{"formula": "low-density amorphous InGaZnO4 (5.24 g/cm³)", "case": "In atom (with a share of the trapped electrons; neighbours O at 2.05, 2.16 and 2.30 Å; nearest metal In at 2.76 Å; 2.13 Å from the defect) at an O vacancy (charge 0; the missing O was bonded to 2 In and 2 Zn; nearest metals In at 2.1 Å, In at 2.1 Å, Zn at 2.5 Å, Zn at 2.6 Å and Ga at 3.7 Å)", "xc": "DFT (r2SCAN)", "remark": "such values missed their lab check, which had only other elements; a learned potential made the glass; includes a lasting rearrangement of the glass", "¹¹⁵In NQCC (C_Q) [MHz]": -362, "electric-field-gradient (EFG) asymmetry η": 0.65}